| compound | space group | system | functional | remark | highest zone-center phonon frequency [cm-1] |
|---|---|---|---|---|---|
| Ga3N2As | P3m1, trigonal | +1% equibiaxial strain in (10-10) | PET-MAD-S 1.6 (machine-learned potential) | without LO-TO splitting | 660 |